* O interstitial near the interfaces of HfO2 on SiO2 on Si(001), 0.6 Å into Si from interface 1, upper Si(001)/SiO2 interface, 2 Si bonds at q = 0, 2 Si bonds at q = -2: r2SCAN (remark: one site in one model; not converged with the cell's size; the same calculation in HSE06 missed its lab check) effective correlation energy U_eff at charge state -1 -3.40 eV
* single Si vacancy in the near-interface region of Si3N4 on (001)-oriented Si, 3.8 Å into the Si from interface 2, Si coordination 4: r2SCAN (remark: one site in one model; a nearby site is lower; a lower state of another sort isn't counted; includes a wider rearrangement of the stack; not converged with the cell's size; the same calculation in HSE06 missed its lab check) effective correlation energy U_eff at charge state +1 0.18 eV
* C dangling bond back-bonded to three Si atoms near the interface of SiO2 on the polar faces of 4H-SiC (model 2), d = 0.9 Å into 4H-SiC, interface 2: SiO2/C-face 4H-SiC(000-1): HISS (remark: one site in one model; the same calculation in HSE06 failed its lab check) effective correlation energy U_eff at charge state 0 2.42 eV
* vacant O site near the boundary between non-crystalline HfO2 and non-crystalline InGaZn4O7, distance to interface 2 = 4.0 Å, in a-InGaZn4O7, nearest neighbors 1 × Ga, 2 × Zn: HISS (remark: one site in one model; includes a wider rearrangement of the stack; not converged with the cell's size; a lower structure may be missing; the same calculation in HSE06 missed its lab check) effective correlation energy U_eff at charge state +1 -1.10 eV